Simulation summary

compound; case; functional; remark; Et − Ev (+2/0), 4H-SiC [eV]
Si vacancy with 4 N in place of 4 C beside it near the interface of nitrided SiO2 on the polar faces of 4H-SiC; 3.2 Å into the 4H-SiC from interface 1, the Si face, (0001), of 4H-SiC against nitrided SiO2; r2SCAN; "one site in one model; the same calculation in HSE06 missed its lab check"; 0.27